Task: estimate the AM05 result for a neutral N vacancy (next to 3 Hf and 2 Zr) in Hf2ZrN4 (Cmcm) (42-atom cell) (remark: doubtful).
Answer: total spin moment per cell 0.003 Bohr magnetons and largest local spin magnetic moment μ<sub>spin</sub> 0.000 Bohr magnetons

Q: What does r2SCAN give for the (010) surface of Ti3MoCo2Si3 (Amm2) (16.1 Å film)?
A: The average nearest-neighbor distance is 2.405 Å, the distance between the top and bottom atomic planes of the slab is 14.87 Å and the minimum atomic pair distance r<sub>min</sub> is 2.242 Å.